Al3C (P-3) / r2SCAN / formation energy: -0.04 eV atom⁻¹
Ba4TiIr2O12 (P63mc) / HSE06 / calculated bandgap energy: 1.92 eV
Ti$_3$Mn$_3$Ge$_2$Si (P$\bar{6}$2m), (20$\bar{2}$1) slab / r2SCAN / surface energy per unit area: 1.95 J/m^2
La3V4Fe3 (P4/nmm) / r2SCAN (remark: the magnetic order is undecided) / magnetization M: 0.14 μB per atom
Bi$_2$FeTe$_5$ (P$\bar{3}$m1) / r2SCAN+rVV10 / mass density: 6.88 g/cc / energy relative to competing phases: 94 meV per atom / crystal binding energy relative to isolated atoms: 2.93 eV atom⁻¹ / total density of states (TDOS) at E$_F$: 0.09 per eV per atom
Au$_2$Sn$_2$O$_3$ (Pm) / r2SCAN+rVV10 / formation energy: -1.23 eV atom⁻¹
Ti$_2$VO$_5$ (C2/c) / r2SCAN+U / B$_0$: 189 GPa
TiAuP (Pm), no spin / r2SCAN+rVV10 / mass density: 9.31 g/cc / crystal binding energy relative to isolated atoms: 4.89 eV atom⁻¹ / total density of states (TDOS) at E$_F$: 0.386 per eV per atom
Ta$_5$Re$_2$Os$_8$Al$_5$ (I4/m), (1 2 1) slab / r2SCAN / surface energy per unit area: 3.32 J/m^2
LiCuMn$_3$Se$_4$ (P$\bar{4}$3m) / r2SCAN / volume: 21.9 Å³/atom
LiCu$_3$Ga$_4$S$_8$ (P$\bar{4}$) / HSE06 / calculated bandgap energy: 2.47 eV
SrYSnSb3 (P-3m1) / r2SCAN / volume: 32.4 Å³/atom